Calculated properties

| Formula | Theory | Ba-C distance to the leaving ligand in the reactant [Å] | Total Wiberg-Mayer bond order to the leaving ligand | Relaxed force constant of the bond that breaks [N/m] | Bader charge on the leaving ligand in the reactant [e] | Electronic dissociation energy to unrelaxed fragments [kJ/mol] |
|---|---|---|---|---|---|---|
| gas-phase reaction BaMe2 → BaMe + Me | PBE0-D3(BJ) | 2.619 | 0.47 | 87 | -0.71 | 240 |